With r2SCAN+rVV10, we obtain for one Ga atom on free-standing monolayer 1H-WSe2 with two Se vacancies, one in each face and as close as they can be (at the transition state for passing through) a d⊥ from the sheet mid-plane of 1.04 Å, a net atomic charge of Ga from Bader analysis of 0.05 e, a m_Hirshfeld(Ga) of 0.10 μB, a total magnetic moment of 1 μB, a minimum Ga–W distance of 2.41 Å and an E_def(sheet) of 4.06 eV.

Calculations on isolated Pb atom on substrate-free 1H-WS2 single layer with two side-by-side through-thickness S divacancies (at the transition state for passing through) with r2SCAN+rVV10 yield a d⊥ from the sheet mid-plane of 0.00 Å, a net atomic charge of Pb from Bader analysis of -0.18 e, a m_Hirshfeld(Pb) of 0.00 μB, a total magnetic moment of 0 μB, a minimum Pb–W distance of 2.50 Å and an E_def(sheet) of 5.23 eV.

Calculations on one Na atom on free-standing monolayer 1H-MoS2 with Re in place of one Mo (where it lands) with r2SCAN+rVV10 (remark: this method missed its lab check) yield a d⊥ from the sheet mid-plane of 3.57 Å.

Calculations on one W atom on substrate-free graphene with a hexagonal six-atom vacancy whose 6 undercoordinated edge atoms are exchanged for O (at the transition state for passing through) with r2SCAN+rVV10 yield a d⊥ from the sheet mid-plane of 0.00 Å, a net atomic charge of W from Bader analysis of 0.56 e, a minimum W–O distance of 2.82 Å and an E_def(sheet) of 0.03 eV.

Calculations on single Mo atom on freestanding graphene with an alternating N/O-substituted divacancy of 4 rim atoms (at the transition state for passing through) with r2SCAN+rVV10 yield a d⊥ from the sheet mid-plane of 0.00 Å, a net atomic charge of Mo from Bader analysis of 1.42 e, a minimum Mo–N distance of 2.00 Å, a minimum Mo–O distance of 2.05 Å and an E_def(sheet) of 1.17 eV.

Calculations on Al single atom + V_S(top) + V_S(bottom), same column, in free-standing 1H-NbS2 monolayer (where it lands) with rev-vdW-DF2 (remark: the same calculation in r2SCAN+rVV10 missed its lab check) yield a d⊥ from the sheet mid-plane of 1.98 Å.

Calculations on Hf single atom on pristine GaS monolayer, free-standing (where it lands) with r2SCAN+rVV10 (remark: this method missed its lab check) yield a d⊥ from the sheet mid-plane of 4.19 Å.

Calculations on Sc on free-standing graphene with an O_4 divacancy (O substituting rim carbons) (where it lands) with r2SCAN+rVV10 (remark: this method missed its lab check) yield a d⊥ from the sheet mid-plane of 0.32 Å.